Computed values

scalar-relativistic r2SCAN predicts that an isolated pair of neutral B and Co atoms (lowest electronic state found, classical scattering by the repulsive part of the potential, B striking Co at rest, by laboratory energy) (remark: not checked against measurements) has a nuclear stopping cross section at 118 eV of 52.7 eV Å², a nuclear stopping cross section at 355 eV of 91.3 eV Å², a nuclear stopping cross section at 1183 eV of 135 eV Å² and a nuclear stopping cross section at 3550 eV of 164 eV Å².
scalar-relativistic r2SCAN gives the manganese–ruthenium neutral-atom pair in isolation (lowest electronic state found, classical scattering by the repulsive part of the potential, Mn striking Ru at rest, by laboratory energy) (remark: not checked against measurements) a nuclear stopping cross section at 154 eV of 252 eV Å², a nuclear stopping cross section at 463 eV of 496 eV Å², a nuclear stopping cross section at 1544 eV of 955 eV Å² and a nuclear stopping cross section at 4631 eV of 1520 eV Å².
scalar-relativistic r2SCAN gives the cobalt–thallium neutral-atom pair in isolation (lowest electronic state found, classical scattering by the repulsive part of the potential, Tl striking Co at rest, by laboratory energy) (remark: not checked against measurements) a nuclear stopping cross section at 447 eV of 729 eV Å², a nuclear stopping cross section at 1340 eV of 1380 eV Å², a nuclear stopping cross section at 4468 eV of 2570 eV Å² and a nuclear stopping cross section at 13404 eV of 4290 eV Å².
scalar-relativistic r2SCAN gives the hydrogen–palladium neutral-atom pair in isolation (lowest electronic state found, classical scattering by the repulsive part of the potential, Pd striking H at rest, by laboratory energy) (remark: not checked against measurements) a nuclear stopping cross section at 10658 eV of 201 eV Å², a nuclear stopping cross section at 31973 eV of 303 eV Å², a nuclear stopping cross section at 106575 eV of 365 eV Å² and a nuclear stopping cross section at 319726 eV of 350 eV Å².
scalar-relativistic r2SCAN predicts that the argon–cesium neutral-atom pair in isolation (lowest electronic state found, classical scattering by the repulsive part of the potential, Ar striking Cs at rest, by laboratory energy) (remark: not checked against measurements) has a nuclear stopping cross section at 130 eV of 244 eV Å², a nuclear stopping cross section at 390 eV of 417 eV Å², a nuclear stopping cross section at 1301 eV of 670 eV Å² and a nuclear stopping cross section at 3902 eV of 972 eV Å².
scalar-relativistic r2SCAN predicts that the cesium–osmium neutral-atom pair in isolation (lowest electronic state found, classical scattering by the repulsive part of the potential, Os striking Cs at rest, by laboratory energy) (remark: not checked against measurements) has a nuclear stopping cross section at 243 eV of 675 eV Å², a nuclear stopping cross section at 729 eV of 1350 eV Å², a nuclear stopping cross section at 2431 eV of 2610 eV Å² and a nuclear stopping cross section at 7294 eV of 4400 eV Å².
scalar-relativistic r2SCAN gives an isolated pair of neutral Y and Cd atoms (lowest electronic state found, classical scattering by the repulsive part of the potential, Y striking Cd at rest, by laboratory energy) (remark: not checked against measurements) a nuclear stopping cross section at 179 eV of 447 eV Å², a nuclear stopping cross section at 537 eV of 839 eV Å², a nuclear stopping cross section at 1791 eV of 1590 eV Å² and a nuclear stopping cross section at 5373 eV of 2530 eV Å².
scalar-relativistic r2SCAN gives the carbon–iron neutral-atom pair in isolation (lowest electronic state found, classical scattering by the repulsive part of the potential, C striking Fe at rest, by laboratory energy) (remark: not checked against measurements) a nuclear stopping cross section at 122 eV of 62.6 eV Å², a nuclear stopping cross section at 365 eV of 112 eV Å², a nuclear stopping cross section at 1215 eV of 174 eV Å² and a nuclear stopping cross section at 3645 eV of 213 eV Å².
scalar-relativistic r2SCAN gives the barium–thallium neutral-atom pair in isolation (lowest electronic state found, classical scattering by the repulsive part of the potential, Tl striking Ba at rest, by laboratory energy) (remark: not checked against measurements) a nuclear stopping cross section at 249 eV of 755 eV Å², a nuclear stopping cross section at 746 eV of 1450 eV Å², a nuclear stopping cross section at 2488 eV of 2820 eV Å² and a nuclear stopping cross section at 7465 eV of 4720 eV Å².
scalar-relativistic r2SCAN predicts that the vanadium–iridium neutral-atom pair in isolation (lowest electronic state found, classical scattering by the repulsive part of the potential, Ir striking V at rest, by laboratory energy) (remark: not checked against measurements) has a nuclear stopping cross section at 477 eV of 627 eV Å², a nuclear stopping cross section at 1432 eV of 1250 eV Å², a nuclear stopping cross section at 4773 eV of 2430 eV Å² and a nuclear stopping cross section at 14320 eV of 3980 eV Å².
scalar-relativistic r2SCAN gives the phosphorus–chromium neutral-atom pair in isolation (lowest electronic state found, classical scattering by the repulsive part of the potential, P striking Cr at rest, by laboratory energy) (remark: not checked against measurements) a nuclear stopping cross section at 160 eV of 228 eV Å², a nuclear stopping cross section at 479 eV of 410 eV Å², a nuclear stopping cross section at 1596 eV of 646 eV Å² and a nuclear stopping cross section at 4787 eV of 870 eV Å².
scalar-relativistic r2SCAN predicts that an isolated pair of neutral V and Zr atoms (lowest electronic state found, classical scattering by the repulsive part of the potential, Zr striking V at rest, by laboratory energy) (remark: not checked against measurements) has a nuclear stopping cross section at 279 eV of 477 eV Å², a nuclear stopping cross section at 837 eV of 919 eV Å², a nuclear stopping cross section at 2791 eV of 1690 eV Å² and a nuclear stopping cross section at 8372 eV of 2540 eV Å².
scalar-relativistic r2SCAN gives the cobalt–lead neutral-atom pair in isolation (lowest electronic state found, classical scattering by the repulsive part of the potential, Pb striking Co at rest, by laboratory energy) (remark: not checked against measurements) a nuclear stopping cross section at 452 eV of 737 eV Å², a nuclear stopping cross section at 1355 eV of 1410 eV Å², a nuclear stopping cross section at 4516 eV of 2610 eV Å² and a nuclear stopping cross section at 13548 eV of 4350 eV Å².
scalar-relativistic r2SCAN gives the arsenic–rubidium neutral-atom pair in isolation (lowest electronic state found, classical scattering by the repulsive part of the potential, Rb striking As at rest, by laboratory energy) (remark: not checked against measurements) a nuclear stopping cross section at 214 eV of 481 eV Å², a nuclear stopping cross section at 642 eV of 868 eV Å², a nuclear stopping cross section at 2141 eV of 1540 eV Å² and a nuclear stopping cross section at 6422 eV of 2430 eV Å².
scalar-relativistic r2SCAN predicts that the hydrogen–ruthenium neutral-atom pair in isolation (lowest electronic state found, classical scattering by the repulsive part of the potential, Ru striking H at rest, by laboratory energy) (remark: not checked against measurements) has a nuclear stopping cross section at 10127 eV of 208 eV Å², a nuclear stopping cross section at 30380 eV of 304 eV Å², a nuclear stopping cross section at 101268 eV of 355 eV Å² and a nuclear stopping cross section at 303804 eV of 337 eV Å².
scalar-relativistic r2SCAN gives the nitrogen–selenium neutral-atom pair in isolation (lowest electronic state found, classical scattering by the repulsive part of the potential, N striking Se at rest, by laboratory energy) (remark: not checked against measurements) a nuclear stopping cross section at 118 eV of 74.0 eV Å², a nuclear stopping cross section at 353 eV of 128 eV Å², a nuclear stopping cross section at 1177 eV of 195 eV Å² and a nuclear stopping cross section at 3532 eV of 256 eV Å².
scalar-relativistic r2SCAN predicts that an isolated pair of neutral Ar and Rb atoms (lowest electronic state found, classical scattering by the repulsive part of the potential, Ar striking Rb at rest, by laboratory energy) (remark: not checked against measurements) has a nuclear stopping cross section at 147 eV of 289 eV Å², a nuclear stopping cross section at 440 eV of 485 eV Å², a nuclear stopping cross section at 1467 eV of 761 eV Å² and a nuclear stopping cross section at 4402 eV of 1090 eV Å².
scalar-relativistic r2SCAN gives the cesium–tungsten neutral-atom pair in isolation (lowest electronic state found, classical scattering by the repulsive part of the potential, Cs striking W at rest, by laboratory energy) (remark: not checked against measurements) a nuclear stopping cross section at 172 eV of 496 eV Å², a nuclear stopping cross section at 517 eV of 959 eV Å², a nuclear stopping cross section at 1723 eV of 1820 eV Å² and a nuclear stopping cross section at 5169 eV of 3070 eV Å².
scalar-relativistic r2SCAN gives the yttrium–osmium neutral-atom pair in isolation (lowest electronic state found, classical scattering by the repulsive part of the potential, Os striking Y at rest, by laboratory energy) (remark: not checked against measurements) a nuclear stopping cross section at 314 eV of 650 eV Å², a nuclear stopping cross section at 942 eV of 1320 eV Å², a nuclear stopping cross section at 3140 eV of 2590 eV Å² and a nuclear stopping cross section at 9419 eV of 4320 eV Å².
scalar-relativistic r2SCAN predicts that the aluminum–silicon neutral-atom pair in isolation (lowest electronic state found, classical scattering by the repulsive part of the potential, Si striking Al at rest, by laboratory energy) (remark: not checked against measurements) has a nuclear stopping cross section at 204 eV of 271 eV Å², a nuclear stopping cross section at 612 eV of 433 eV Å², a nuclear stopping cross section at 2041 eV of 657 eV Å² and a nuclear stopping cross section at 6123 eV of 774 eV Å².
scalar-relativistic r2SCAN predicts that the niobium–xenon neutral-atom pair in isolation (lowest electronic state found, classical scattering by the repulsive part of the potential, Xe striking Nb at rest, by laboratory energy) (remark: not checked against measurements) has a nuclear stopping cross section at 241 eV of 690 eV Å², a nuclear stopping cross section at 724 eV of 1270 eV Å², a nuclear stopping cross section at 2413 eV of 2270 eV Å² and a nuclear stopping cross section at 7240 eV of 3660 eV Å².
scalar-relativistic r2SCAN predicts that an isolated pair of neutral S and Ta atoms (lowest electronic state found, classical scattering by the repulsive part of the potential, S striking Ta at rest, by laboratory energy) (remark: not checked against measurements) has a nuclear stopping cross section at 118 eV of 121 eV Å², a nuclear stopping cross section at 353 eV of 226 eV Å², a nuclear stopping cross section at 1177 eV of 396 eV Å² and a nuclear stopping cross section at 3532 eV of 612 eV Å².
scalar-relativistic r2SCAN predicts that the scandium–indium neutral-atom pair in isolation (lowest electronic state found, classical scattering by the repulsive part of the potential, Sc striking In at rest, by laboratory energy) (remark: not checked against measurements) has a nuclear stopping cross section at 139 eV of 254 eV Å², a nuclear stopping cross section at 417 eV of 450 eV Å², a nuclear stopping cross section at 1392 eV of 792 eV Å² and a nuclear stopping cross section at 4175 eV of 1200 eV Å².
scalar-relativistic r2SCAN predicts that the vanadium–cadmium neutral-atom pair in isolation (lowest electronic state found, classical scattering by the repulsive part of the potential, V striking Cd at rest, by laboratory energy) (remark: not checked against measurements) has a nuclear stopping cross section at 145 eV of 268 eV Å², a nuclear stopping cross section at 436 eV of 484 eV Å², a nuclear stopping cross section at 1453 eV of 873 eV Å² and a nuclear stopping cross section at 4359 eV of 1370 eV Å².